Relaxed structures from a DFT study of NH2 adsorbed on Mo(110) precovered with 6.2 I per nm²

They can include metastable forms and reference structures, such as a clean host or a free molecule. Learned potentials proposed many of the starting structures, and made any amorphous part.

A slab (H2I7Mo64N), relaxed in rev-vdW-DF2 with the first 32 atoms held:
74
Lattice="10.9074 0 0 -3.6358 10.2836 0 0 0 22.5" pbc="T T F"
Mo 0 0 6
Mo 2.727 0 6
Mo 5.454 0 6
Mo 8.181 0 6
Mo -0.909 2.571 6
Mo 1.818 2.571 6
Mo 4.545 2.571 6
Mo 7.272 2.571 6
Mo -1.818 5.142 6
Mo 0.909 5.142 6
Mo 3.636 5.142 6
Mo 6.363 5.142 6
Mo -2.727 7.713 6
Mo 0 7.713 6
Mo 2.727 7.713 6
Mo 5.454 7.713 6
Mo 0.909 1.285 8.226
Mo 3.636 1.285 8.226
Mo 6.363 1.285 8.226
Mo 9.089 1.285 8.226
Mo 0 3.856 8.226
Mo 2.727 3.856 8.226
Mo 5.454 3.856 8.226
Mo 8.181 3.856 8.226
Mo -0.909 6.427 8.226
Mo 1.818 6.427 8.226
Mo 4.545 6.427 8.226
Mo 7.272 6.427 8.226
Mo -1.818 8.998 8.226
Mo 0.909 8.998 8.226
Mo 3.636 8.998 8.226
Mo 6.363 8.998 8.226
Mo -1.795 5.122 10.431
Mo 0.931 5.13 10.448
Mo -0.006 7.715 10.443
Mo 8.182 0.001 10.465
Mo 10.892 0.01 10.457
Mo -0.908 2.586 10.483
Mo 1.827 2.563 10.47
Mo 4.536 2.571 10.473
Mo 7.251 2.583 10.453
Mo 6.364 5.136 10.47
Mo 3.623 5.152 10.459
Mo 2.732 7.714 10.466
Mo 5.465 7.705 10.458
Mo 8.164 7.724 10.458
Mo -0.915 10.282 10.471
Mo 1.831 10.274 10.454
Mo 9.033 1.309 12.542
Mo 5.401 3.888 12.542
Mo 1.778 6.448 12.546
Mo 7.36 6.363 12.538
Mo 3.686 8.957 12.548
Mo 3.692 1.229 12.56
Mo 0.02 3.86 12.623
Mo -0.873 6.476 12.583
Mo -1.867 9.04 12.572
Mo 6.363 1.305 12.744
Mo 0.909 8.997 12.742
Mo 6.369 8.993 12.743
Mo 0.898 1.279 12.757
Mo 2.687 3.846 12.76
Mo 8.234 3.889 12.815
Mo 4.538 6.425 12.752
N -1.16 4.035 14.388
H -1.208 4.904 14.932
I 10.037 0.573 15.019
I 2.663 1.933 15.002
I 6.494 3.216 15.002
I 2.754 5.708 15.011
I 6.284 7.103 14.963
I -0.823 8.025 14.979
I 2.607 9.706 14.978
H -1.091 3.255 15.052

A slab (H2I7Mo64N), relaxed in rev-vdW-DF2 with the first 32 atoms held:
74
Lattice="10.9074 0 0 -3.6358 10.2836 0 0 0 22.5" pbc="T T F"
Mo 0 0 6
Mo 2.727 0 6
Mo 5.454 0 6
Mo 8.181 0 6
Mo -0.909 2.571 6
Mo 1.818 2.571 6
Mo 4.545 2.571 6
Mo 7.272 2.571 6
Mo -1.818 5.142 6
Mo 0.909 5.142 6
Mo 3.636 5.142 6
Mo 6.363 5.142 6
Mo -2.727 7.713 6
Mo 0 7.713 6
Mo 2.727 7.713 6
Mo 5.454 7.713 6
Mo 0.909 1.285 8.226
Mo 3.636 1.285 8.226
Mo 6.363 1.285 8.226
Mo 9.089 1.285 8.226
Mo 0 3.856 8.226
Mo 2.727 3.856 8.226
Mo 5.454 3.856 8.226
Mo 8.181 3.856 8.226
Mo -0.909 6.427 8.226
Mo 1.818 6.427 8.226
Mo 4.545 6.427 8.226
Mo 7.272 6.427 8.226
Mo -1.818 8.998 8.226
Mo 0.909 8.998 8.226
Mo 3.636 8.998 8.226
Mo 6.363 8.998 8.226
Mo 8.175 0.003 10.443
Mo 2.75 7.693 10.431
Mo 5.476 7.701 10.448
Mo 0.005 0.001 10.466
Mo 5.437 0.011 10.458
Mo -0.896 2.561 10.454
Mo 1.819 2.572 10.464
Mo 4.529 2.581 10.457
Mo 7.266 2.569 10.472
Mo 6.372 5.135 10.47
Mo 9.081 5.142 10.473
Mo 0.889 5.154 10.453
Mo 3.636 5.157 10.483
Mo 0.002 7.707 10.47
Mo 8.168 7.723 10.458
Mo -0.898 10.277 10.458
Mo 0.959 1.246 12.547
Mo 2.672 3.879 12.543
Mo -0.963 6.46 12.543
Mo 0.998 8.934 12.538
Mo 6.323 9.018 12.546
Mo 6.313 1.328 12.572
Mo 8.238 3.799 12.56
Mo 4.564 6.432 12.624
Mo 3.671 9.047 12.583
Mo 3.641 1.282 12.743
Mo 9.09 1.286 12.742
Mo 0.001 3.876 12.744
Mo 5.442 3.85 12.756
Mo 7.232 6.418 12.76
Mo 1.871 6.461 12.816
Mo -1.824 8.994 12.753
N 3.383 6.605 14.389
H 3.337 7.473 14.934
I 7.357 0.313 14.979
I -0.12 1.995 14.977
I 3.674 3.143 15.02
I 7.206 4.508 15
I 0.13 5.788 15.002
I 7.298 8.28 15.011
I -0.078 9.673 14.963
H 3.452 5.824 15.052

A slab (H2I7Mo64N), relaxed in rev-vdW-DF2 with the first 32 atoms held:
74
Lattice="10.9074 0 0 -3.6358 10.2836 0 0 0 22.5" pbc="T T F"
Mo 0 0 6
Mo 2.727 0 6
Mo 5.454 0 6
Mo 8.181 0 6
Mo -0.909 2.571 6
Mo 1.818 2.571 6
Mo 4.545 2.571 6
Mo 7.272 2.571 6
Mo -1.818 5.142 6
Mo 0.909 5.142 6
Mo 3.636 5.142 6
Mo 6.363 5.142 6
Mo -2.727 7.713 6
Mo 0 7.713 6
Mo 2.727 7.713 6
Mo 5.454 7.713 6
Mo 0.909 1.285 8.226
Mo 3.636 1.285 8.226
Mo 6.363 1.285 8.226
Mo 9.089 1.285 8.226
Mo 0 3.856 8.226
Mo 2.727 3.856 8.226
Mo 5.454 3.856 8.226
Mo 8.181 3.856 8.226
Mo -0.909 6.427 8.226
Mo 1.818 6.427 8.226
Mo 4.545 6.427 8.226
Mo 7.272 6.427 8.226
Mo -1.818 8.998 8.226
Mo 0.909 8.998 8.226
Mo 3.636 8.998 8.226
Mo 6.363 8.998 8.226
Mo 5.445 0.017 10.431
Mo 9.978 2.58 10.447
Mo 9.084 5.127 10.423
Mo 6.356 5.15 10.439
Mo -2.708 7.72 10.409
Mo 1.818 2.572 10.462
Mo 4.546 2.569 10.463
Mo 7.269 2.567 10.466
Mo 0.902 5.128 10.459
Mo 3.617 5.169 10.517
Mo 0.013 7.699 10.456
Mo 2.732 7.702 10.482
Mo 5.454 7.708 10.482
Mo -0.92 10.28 10.48
Mo 4.542 10.28 10.464
Mo 7.269 10.28 10.476
Mo 8.157 3.882 12.535
Mo -0.958 6.448 12.525
Mo 0.919 9.001 12.546
Mo 0.85 1.348 12.557
Mo 6.381 1.254 12.572
Mo 2.769 3.813 12.581
Mo 7.279 6.444 12.608
Mo 6.472 8.953 12.582
Mo 3.624 9.088 12.604
Mo 3.622 1.288 12.722
Mo 9.091 1.301 12.737
Mo 0.004 3.871 12.699
Mo 5.432 3.884 12.718
Mo 4.559 6.437 12.678
Mo -1.806 9.018 12.755
Mo 1.768 6.427 12.887
N 3.264 7.058 14.274
H 3.156 7.999 14.687
I -0.055 7.677 14.889
I 1.7 0.531 15.031
I 5.292 1.952 14.995
I 9.161 3.162 14.994
I 6.163 5.674 15.019
I 5.256 9.724 14.975
I 1.752 4.335 15.082
H 3.423 6.443 15.085

A slab (I7Mo64), relaxed in rev-vdW-DF2 with the first 32 atoms held:
71
Lattice="10.9074 0 0 -3.6358 10.2836 0 0 0 22.5" pbc="T T F"
Mo 0 0 6
Mo 2.727 0 6
Mo 5.454 0 6
Mo 8.181 0 6
Mo -0.909 2.571 6
Mo 1.818 2.571 6
Mo 4.545 2.571 6
Mo 7.272 2.571 6
Mo -1.818 5.142 6
Mo 0.909 5.142 6
Mo 3.636 5.142 6
Mo 6.363 5.142 6
Mo -2.727 7.713 6
Mo 0 7.713 6
Mo 2.727 7.713 6
Mo 5.454 7.713 6
Mo 0.909 1.285 8.226
Mo 3.636 1.285 8.226
Mo 6.363 1.285 8.226
Mo 9.089 1.285 8.226
Mo 0 3.856 8.226
Mo 2.727 3.856 8.226
Mo 5.454 3.856 8.226
Mo 8.181 3.856 8.226
Mo -0.909 6.427 8.226
Mo 1.818 6.427 8.226
Mo 4.545 6.427 8.226
Mo 7.272 6.427 8.226
Mo -1.818 8.998 8.226
Mo 0.909 8.998 8.226
Mo 3.636 8.998 8.226
Mo 6.363 8.998 8.226
Mo 7.267 2.582 10.448
Mo -1.807 5.133 10.404
Mo -0.012 7.714 10.448
Mo 2.724 0.001 10.476
Mo 8.185 0.002 10.47
Mo 10.895 0.01 10.461
Mo -0.889 2.574 10.468
Mo 1.836 2.558 10.473
Mo 4.543 2.574 10.476
Mo 0.913 5.122 10.468
Mo 6.349 5.149 10.473
Mo 3.621 5.151 10.461
Mo 2.726 7.709 10.47
Mo 5.465 7.704 10.459
Mo 8.17 7.723 10.473
Mo 1.834 10.273 10.453
Mo 7.355 6.368 12.533
Mo 3.689 8.96 12.547
Mo 3.709 1.233 12.567
Mo 9.055 1.332 12.556
Mo 8.197 3.833 12.645
Mo -0.048 3.89 12.564
Mo 5.392 3.885 12.576
Mo -0.883 6.42 12.646
Mo 1.763 6.444 12.555
Mo -1.865 9.047 12.578
Mo 6.37 1.299 12.743
Mo 0.898 8.988 12.743
Mo 0.921 1.292 12.76
Mo 2.724 3.843 12.761
Mo 4.537 6.418 12.754
Mo 6.37 9.009 12.755
I 10.07 0.645 15.012
I 2.699 1.948 15.005
I 6.714 3.25 14.974
I 2.75 5.715 15.012
I 6.272 7.135 14.956
I -0.822 8.011 14.976
I 2.6 9.732 14.968
